## C–Ar pair (neutral atoms, isolated), lowest-energy state found, with respect to the isolated atoms
scalar-relativistic LDA results
remark: not checked against measurements
interaction energy at a separation of 0.1 Å: 8147.0 eV
interaction energy at a separation of 0.125 Å: 5733.7 eV
interaction energy at a separation of 0.15 Å: 4250.4 eV
interaction energy at a separation of 0.2 Å: 2565.0 eV
interaction energy at a separation of 0.25 Å: 1648.6 eV
interaction energy at a separation of 0.3 Å: 1100.4 eV

## O–Pb pair (neutral atoms, isolated), lowest-energy state found, with respect to the isolated atoms
scalar-relativistic CCSD(T) results
remark: not checked against measurements; lacks spin-orbit coupling, which matters here
interaction energy at a separation of 0.9 Å: 127.2 eV
interaction energy at a separation of 1 Å: 79.76 eV
interaction energy at a separation of 1.1 Å: 48.69 eV
interaction energy at a separation of 1.2 Å: 27.85 eV
interaction energy at a separation of 1.3 Å: 14.43 eV
interaction energy at a separation of 1.4 Å: 5.967 eV

## Cu–Sb pair (neutral atoms, isolated), lowest-energy state found, with respect to the isolated atoms
scalar-relativistic r²SCAN results
remark: not checked against measurements
interaction energy at a separation of 0.3 Å: 9119.6 eV
interaction energy at a separation of 0.35 Å: 6121.2 eV
interaction energy at a separation of 0.4 Å: 4291.9 eV
interaction energy at a separation of 0.45 Å: 3069.1 eV
interaction energy at a separation of 0.5 Å: 2183.7 eV
interaction energy at a separation of 0.6 Å: 1171.0 eV

## Mg–Ag pair (neutral atoms, isolated), lowest-energy state found, with respect to the isolated atoms
scalar-relativistic LDA results
remark: not checked against measurements
interaction energy at a separation of 1.1 Å: 60.61 eV
interaction energy at a separation of 1.2 Å: 38.18 eV
interaction energy at a separation of 1.3 Å: 24.19 eV
interaction energy at a separation of 1.4 Å: 15.36 eV
interaction energy at a separation of 1.5 Å: 9.681 eV
interaction energy at a separation of 1.6 Å: 5.951 eV

## Li–Sc pair (neutral atoms, isolated), lowest-energy state found, with respect to the isolated atoms
scalar-relativistic r²SCAN results
remark: not checked against measurements
interaction energy at a separation of 1.3 Å: 5.958 eV
interaction energy at a separation of 1.4 Å: 4.071 eV
interaction energy at a separation of 1.5 Å: 2.834 eV
interaction energy at a separation of 1.6 Å: 1.976 eV
interaction energy at a separation of 1.8 Å: 0.835 eV
interaction energy at a separation of 2 Å: 0.117 eV

## Ti–Sr pair (neutral atoms, isolated), lowest-energy state found, with respect to the isolated atoms
scalar-relativistic r²SCAN results
remark: not checked against measurements; r2SCAN's free Ti atom has a configuration that isn't the lowest in CCSD(T)
interaction energy at a separation of 0.9 Å: 199.9 eV
interaction energy at a separation of 1 Å: 129.1 eV
interaction energy at a separation of 1.1 Å: 84.75 eV
interaction energy at a separation of 1.2 Å: 55.84 eV
interaction energy at a separation of 1.3 Å: 37.16 eV
interaction energy at a separation of 1.4 Å: 24.77 eV

## an isolated pair of neutral H and Hf atoms, lowest electronic state found, relative to the separate atoms
scalar-relativistic r²SCAN results
remark: not checked against measurements; lacks spin-orbit coupling, which matters here
interaction energy at a separation of 1 Å: 8.730 eV
interaction energy at a separation of 1.1 Å: 4.618 eV
interaction energy at a separation of 1.2 Å: 1.867 eV
interaction energy at a separation of 1.3 Å: 0.022 eV
interaction energy at a separation of 1.4 Å: -1.194 eV

## Mg–Pt pair (neutral atoms, isolated), lowest-energy state found, with respect to the isolated atoms
scalar-relativistic CCSD(T) results
remark: not checked against measurements; lacks spin-orbit coupling, which matters here
interaction energy at a separation of 1.6 Å: 5.866 eV
interaction energy at a separation of 1.8 Å: 0.726 eV
interaction energy at a separation of 2 Å: -1.391 eV

## O–Pd pair (neutral atoms, isolated), lowest-energy state found, with respect to the isolated atoms
scalar-relativistic MP2 results
remark: not checked against measurements
interaction energy at a separation of 1.3 Å: 5.484 eV
interaction energy at a separation of 1.4 Å: 1.261 eV
interaction energy at a separation of 1.5 Å: -0.793 eV
interaction energy at a separation of 1.6 Å: -1.799 eV

## Rb–Mo pair (neutral atoms, isolated), lowest-energy state found, with respect to the isolated atoms
scalar-relativistic r²SCAN results
remark: not checked against measurements
interaction energy at a separation of 0.8 Å: 481.7 eV
interaction energy at a separation of 0.9 Å: 309.3 eV
interaction energy at a separation of 1 Å: 199.8 eV
interaction energy at a separation of 1.1 Å: 130.6 eV
interaction energy at a separation of 1.2 Å: 86.34 eV
interaction energy at a separation of 1.3 Å: 57.45 eV

## Mg–P pair (neutral atoms, isolated), lowest-energy state found, with respect to the isolated atoms
scalar-relativistic MP2 results
remark: not checked against measurements
interaction energy at a separation of 0.4 Å: 874.3 eV
interaction energy at a separation of 0.45 Å: 674.4 eV
interaction energy at a separation of 0.5 Å: 522.3 eV
interaction energy at a separation of 0.6 Å: 295.1 eV
interaction energy at a separation of 0.7 Å: 173.4 eV
interaction energy at a separation of 0.8 Å: 107.6 eV

## Mg–Re pair (neutral atoms, isolated), lowest-energy state found, with respect to the isolated atoms
scalar-relativistic Hartree-Fock results
remark: not checked against measurements; lacks spin-orbit coupling, which matters here
interaction energy at a separation of 0.9 Å: 171.9 eV
interaction energy at a separation of 1 Å: 113.7 eV
interaction energy at a separation of 1.1 Å: 76.03 eV
interaction energy at a separation of 1.2 Å: 50.83 eV
interaction energy at a separation of 1.3 Å: 34.63 eV
interaction energy at a separation of 1.4 Å: 24.39 eV

## B–Na pair (neutral atoms, isolated), lowest-energy state found, with respect to the isolated atoms
scalar-relativistic r²SCAN results
remark: not checked against measurements
interaction energy at a separation of 1.2 Å: 8.537 eV
interaction energy at a separation of 1.3 Å: 6.151 eV
interaction energy at a separation of 1.4 Å: 4.332 eV
interaction energy at a separation of 1.5 Å: 2.923 eV
interaction energy at a separation of 1.6 Å: 1.838 eV
interaction energy at a separation of 1.8 Å: 0.424 eV

## Be–Cu pair (neutral atoms, isolated), lowest-energy state found, with respect to the isolated atoms
scalar-relativistic r²SCAN results
remark: not checked against measurements
interaction energy at a separation of 1.4 Å: 1.581 eV
interaction energy at a separation of 1.5 Å: 0.209 eV
interaction energy at a separation of 1.6 Å: -0.706 eV
interaction energy at a separation of 1.8 Å: -1.638 eV

## O–Ar pair (neutral atoms, isolated), lowest-energy state found, with respect to the isolated atoms
scalar-relativistic ωB97M-V results
remark: not checked against measurements
interaction energy at a separation of 0.1 Å: 10680.2 eV
interaction energy at a separation of 0.125 Å: 7504.1 eV
interaction energy at a separation of 0.15 Å: 5545.6 eV
interaction energy at a separation of 0.2 Å: 3294.9 eV
interaction energy at a separation of 0.25 Å: 2082.1 eV
interaction energy at a separation of 0.3 Å: 1380.5 eV

## F–Lu pair (neutral atoms, isolated), lowest-energy state found, with respect to the isolated atoms
scalar-relativistic ωB97M-V results
remark: not checked against measurements
interaction energy at a separation of 0.5 Å: 928.2 eV
interaction energy at a separation of 0.6 Å: 504.4 eV
interaction energy at a separation of 0.7 Å: 279.1 eV
interaction energy at a separation of 0.8 Å: 158.2 eV
interaction energy at a separation of 0.9 Å: 92.05 eV
interaction energy at a separation of 1 Å: 53.99 eV

## S–Nb pair (neutral atoms, isolated), lowest-energy state found, with respect to the isolated atoms
scalar-relativistic MP2 results
remark: not checked against measurements
interaction energy at a separation of 0.6 Å: 702.9 eV
interaction energy at a separation of 0.7 Å: 435.7 eV
interaction energy at a separation of 0.8 Å: 279.3 eV
interaction energy at a separation of 0.9 Å: 178.7 eV
interaction energy at a separation of 1 Å: 112.7 eV
interaction energy at a separation of 1.1 Å: 71.03 eV

## Mn–Lu pair (neutral atoms, isolated), lowest-energy state found, with respect to the isolated atoms
scalar-relativistic Hartree-Fock results
remark: not checked against measurements
interaction energy at a separation of 1.3 Å: 36.50 eV
interaction energy at a separation of 1.4 Å: 25.40 eV
interaction energy at a separation of 1.5 Å: 17.78 eV
interaction energy at a separation of 1.6 Å: 12.84 eV
interaction energy at a separation of 1.8 Å: 7.058 eV
interaction energy at a separation of 2 Å: 3.989 eV

## an isolated pair of neutral V and Br atoms, lowest electronic state found, relative to the separate atoms
scalar-relativistic CCSD(T) results
remark: not checked against measurements
interaction energy at a separation of 1.5 Å: 11.60 eV
interaction energy at a separation of 1.8 Å: 0.374 eV

## S–I pair (neutral atoms, isolated), lowest-energy state found, with respect to the isolated atoms
scalar-relativistic MP2 results
remark: not checked against measurements; less sure, as one determinant describes the pair poorly
interaction energy at a separation of 0.45 Å: 2061.5 eV

## Br–Hf pair (neutral atoms, isolated), lowest-energy state found, with respect to the isolated atoms
scalar-relativistic ωB97M-V results
remark: not checked against measurements
interaction energy at a separation of 0.35 Å: 8637.6 eV
interaction energy at a separation of 0.4 Å: 5874.7 eV
interaction energy at a separation of 0.45 Å: 4135.8 eV
interaction energy at a separation of 0.5 Å: 2977.0 eV
interaction energy at a separation of 0.6 Å: 1565.0 eV
interaction energy at a separation of 0.7 Å: 868.1 eV

## an isolated pair of neutral H and Zr atoms, lowest electronic state found, relative to the separate atoms
scalar-relativistic PBE0 results
remark: not checked against measurements
interaction energy at a separation of 0.6 Å: 64.56 eV
interaction energy at a separation of 0.7 Å: 38.50 eV
interaction energy at a separation of 0.8 Å: 23.31 eV
interaction energy at a separation of 0.9 Å: 14.09 eV
interaction energy at a separation of 1 Å: 8.251 eV
interaction energy at a separation of 1.1 Å: 4.415 eV

## V–Rh pair (neutral atoms, isolated), lowest-energy state found, with respect to the isolated atoms
scalar-relativistic r²SCAN results
remark: not checked against measurements; r2SCAN's free V atom has a configuration that isn't the lowest in CCSD(T)
interaction energy at a separation of 1.5 Å: 2.756 eV
interaction energy at a separation of 1.6 Å: -0.525 eV
interaction energy at a separation of 1.8 Å: -3.086 eV

## Cr–Zn pair (neutral atoms, isolated), lowest-energy state found, with respect to the isolated atoms
scalar-relativistic r²SCAN results
remark: not checked against measurements
interaction energy at a separation of 2 Å: 1.014 eV
interaction energy at a separation of 2.2 Å: 0.080 eV
interaction energy at a separation of 2.4 Å: -0.303 eV